First-principles data

According to PBE, Hf3ZrO8 (space group Amm2) has an electron effective mass of 0.89 m₀.

At the GFN1-xTB (tight binding) level, orthorhombic W3VS8 (space group Imm2) (uniaxially strained by +0.5% along [100]) shows a mean density of states in a window of roughly ±0.4 eV centred on E_F of 0.387 states/eV per atom, a strain energy E_s of 0.265 meV per atom and a tension-positive uniaxial stress of 0.823 GPa.

According to PBE, orthorhombic TiSiO4 (titanium orthosilicate) (space group Cmmm) has an E_form of -2.78 eV atom⁻¹.

According to MACE-MPA-0 (machine-learned potential), tetragonal Rb3K3Ag2O2 (space group P4mm) has a frequency of the lowest Γ-point optical mode (negative values denote imaginary frequencies) of 34.74 cm^-1.

At the MACE-MPA-0+D3(BJ) (machine-learned potential) level, tetragonal NaTaSO2 (space group P4/mmm) (biaxially strained by +2% in the (110) plane) shows a strain energy E_s of 9.080 meV per atom and a mean biaxial stress (tension positive) of 4.534 GPa.

At the PBEsol level, orthorhombic Nb2AlNi (space group Pmm2) (P = 8 GPa) shows a cell parameter a of 2.746 Å, a b-axis length of 4.439 Å, a length of lattice vector c of 4.754 Å, a mass density of 7.779 g cm⁻³, a mean distance to the closest neighbouring atom of 2.670 Å and an average Nb-site bond length (12 nearest neighbors) of 2.744 Å.

At the SevenNet-l3i5 (machine-learned potential) level, hexagonal Mg14AlSb (space group P-6m2) (biaxially strained by -3.6% in the (10-10) plane) shows a strain energy E_s of 8.096 meV per atom and a mean biaxial stress (tension positive) of -1.692 GPa.

At the LDA level, MnRuPtPd (space group Pmmm) (on the lattice of MnFePtPd) shows a magnetic moment of 0.67 Bohr magnetons per atom.

At the revPBE level, orthorhombic Ti2VMn2Zn3 (space group Amm2) (biaxially strained by +1% in the (001) plane) (remark: doubtful) shows a calculated E_g of 0.00 eV.

According to rev-vdW-DF2, hexagonal Ge2SiC (space group P-6m2) has a cell parameter a of 3.693 Å, a length of lattice vector c of 6.813 Å, a mass density of 3.826 g cm⁻³ and a mean distance to the closest neighbouring atom of 2.132 Å.

According to HSE06@PBE, trigonal HfSnC2 (space group P3m1) has a calculated E_g (direct) of 1.945 eV.

According to PBEsol, monoclinic AlBN2 (space group Cm) (uniaxially strained by +1.5% along [010]) has an electron effective mass of 0.78 m₀.

At the SevenNet-0+D3(BJ) (machine-learned potential) level, CdInAlO4 (space group R3m) (+1% uniaxial strain along [11-20]) shows a strain energy E_s of 0.427 meV per atom and a tension-positive uniaxial stress of 1.093 GPa.

According to r²SCAN, PtAgCuAl (space group Pmmm) has an E_form of -0.37 eV atom⁻¹.

According to PBEsol, Cr3PtN (space group Pm-3m) (spins ferromagnetic) has a mean atomic volume of 10.9 Å³ per atom.

According to r²SCAN, cubic Rb2NiF6 (rubidium hexafluoronickelate(IV)) (space group Fm-3m) (biaxially strained by +3% in the (001) plane) (remark: doubtful) has an electron effective mass of 3.63 m₀.